With DD-r2SCAN, we obtain for a substitutional S impurity at the O site (SO) in monoclinic hafnia (at the O site with 3 Hf neighbors (average distance 2.08 Å), spin moment 0 μB in the +2 charge state and 1 μB in the +1 charge state) (remark: it has rearranged away from the named sites; a lower electronic state was found; one charge is never the lowest (negative U); such values missed their lab check) a structural relaxation energy of the q = +2 state from the atomic positions of the q = +1 state of 2.46 eV, a Huang–Rhys factor in charge state +2, starting from the geometry of charge state +1 of 46, a ħΩ (charge +2, +2/+1 configuration coordinate) of 51 meV, a structural relaxation energy of the q = +1 state from the atomic positions of the q = +2 state of 2.37 eV, a Huang–Rhys factor in charge state +1, starting from the geometry of charge state +2 of 81 and a ħΩ (charge +1, +2/+1 configuration coordinate) of 27 meV.